We ran HSE06 hybrid DFT on monoclinic CdHg₃Mg₄S₂Se₆ [No. 8] (-1% uniaxial strain along [010]) and found that its calculated band gap is 1.19 eV.
We ran HSE06 hybrid DFT on monoclinic WCo₂ [No. 12] (at 12 GPa) and found that its calculated band gap is 0.00 eV.
When Ag6Si2O7 [P2/c] is calculated with evGW0@r2SCAN, the calculated band gap is 1.53 eV.
When monoclinic Li₂InGaSe₂Te₂ [No. 5] is calculated with DFT-LDA, the calculated band gap is 1.60 eV.
We ran HSE06 hybrid DFT on ZrVS3Se [Pm] (+1.5% uniaxial strain along [010], other dimensions held) (remark: doubtful) and found that its calculated band gap is 0.34 eV.
When orthorhombic CuO₂F [No. 20] (-1% biaxial strain in the (001) plane) is calculated with r2SCAN+D3(BJ), the calculated band gap is 0.00 eV.
As measured, unstrained MoO3 (α) has a band gap of 3.0 eV (approximate, reported values vary from 2.7 to 3.2 eV). We ran HSE06 hybrid DFT on orthorhombic MoO₃ (molybdic oxide) [No. 63] (-1% uniaxial strain along [010]) and found that its calculated band gap is 1.10 eV.
We ran HSE06 hybrid DFT on rhombohedral PoSe₂ [No. 166] (+1% uniaxial strain along [1-100]) and found that its calculated band gap is 0.79 eV.
Experiment gives Tl2S5 (phase not stated) a band gap of 1.5 eV. We ran OFR2 on monoclinic Tl₂S₅ (dithallium pentasulfide) [No. 12] and found that its calculated band gap is 0.43 eV.
When trigonal In₃Ga₃P₂As₄ [No. 156] is calculated with TPSSh, the calculated band gap is 0.72 eV.
When triclinic Pt₄Ge [No. 2] is calculated with r2SCAN meta-GGA, the calculated band gap is 0.00 eV.
We ran r2SCAN+D3(BJ) on rhombohedral Sb₄Se₃ [No. 166] (-3% biaxial strain in the (0001) plane) and found that its calculated band gap is 0.00 eV.
We ran evGW0@r2SCAN on Ba3HfSnO7 [I4mm] and found that its calculated band gap is 4.92 eV.
We ran DD-r2SCANH+SOC on Zr2Pt2GaBi [I-42d] (+2% biaxial strain in the (110) plane, other dimensions held) and found that its calculated band gap is 1.07 eV.
We ran HISS on C32H30O8S2 [P-1] (at 2 GPa) and found that its calculated band gap is 1.28 eV.
We ran r2SCAN+D3(BJ) on trigonal V₂Pt₃S₅Se₅ [No. 156] and found that its calculated band gap is 0.00 eV.